Simulation summary

Task: estimate the DFT (r2SCAN) result for B on Ga's site next to a vacancy of As in zinc-blende GaAs [F-43m] (charge +1) (remark: the vacancy's electrons may be shared out unevenly).
Answer: q_Bader(Ga) averaged over 3 atoms 4.8 Å from the defect center 0.66 e

Task: estimate the DFT (r2SCAN) result for the V(O)–V(Zn) center in InGaZnO4 [P2/m, No. 10] (ordered rows of gallium and zinc, defect charge 0, at the oxygen position 1.88 to 2.15 Å from 2 Ga and 1.97 Å from 2 Zn).
Answer: q_Bader(Ga) for one atom 2.8 Å from the defect center 1.86 e, q_Bader(O) for one atom 2.9 Å from the defect center -1.29 e, q_Bader(O) averaged over 2 atoms 3.1 Å from the defect center -1.29 e, q_Bader(O) for one atom 3.3 Å from the defect center -1.28 e, q_Bader(Ga) for one atom 3.4 Å from the defect center 1.94 e and q_Bader(Zn) for one atom 3.4 Å from the defect center 1.35 e

Q: What does DFT (r2SCAN) give for the V(Ga)–F(i) center in hexagonal GaN (defect charge of -2)?
A: The q_Bader(Ga) for one atom 3.2 Å from the defect center is 1.62 e, the q_Bader(Ga) averaged over 3 atoms 3.3 Å from the defect center is 1.61 e, the q_Bader(N) averaged over 2 atoms 3.3 Å from the defect center is -1.61 e, the q_Bader(Ga) averaged over 2 atoms 3.6 Å from the defect center is 1.62 e and the q_Bader(Ga) averaged over 2 atoms 3.9 Å from the defect center is 1.62 e.

Task: estimate the DFT (r2SCAN) result for C on O's site next to Cl on O's site in beta-Ga2O3 [C2/m] (charge +1, on the O site with 3 Ga at 1.84 to 1.94 Å).
Answer: q_Bader(Ga) for one atom 1.4 Å from the defect center 1.75 e, q_Bader(O) for one atom 2.3 Å from the defect center -1.30 e, q_Bader(Ga) for one atom 2.3 Å from the defect center 1.72 e, q_Bader(Ga) for one atom 2.6 Å from the defect center 1.96 e, q_Bader(O) for one atom 2.8 Å from the defect center -1.28 e and q_Bader(O) for one atom 2.9 Å from the defect center -1.30 e

Task: estimate the r2SCAN on r2SCAN+rVV10 geometries result for a Ga atom (bonded to 3 C, and to O of the surface) of intact adsorbed GaEt3 on O-covered Mo(110) (0.50 ML, threefold sites, 2×1) (surface coverage 0.89 nm⁻²) (remark: at best metastable, as a reacted form is lower).
Answer: atoms-in-molecules (AIM) charge on Ga in the ground state 1.30 e, Ga Bader charge (core-hole state, incl. hole charge) 1.55 e and number of electrons gained by the adsorbate on core-hole formation from Bader analysis, which overestimates the charge transfer 0.38